With optB88-vdW//rev-vdW-DF2, we obtain for Ru(dmbd)(CO)3 adsorbed on Ru(0001) precovered with 0.6 dmbd per nm² (1.59 nm² cell, dmbd: 2,3-dimethylbutadiene) (remark: the same calculation in rev-vdW-DF2 missed its lab check on clean surfaces; a ligand is bound by another atom than usual; an adsorbed state may be short-lived) a change in adsorption energy from the clean surface (positive if weaker) of -0.07 eV.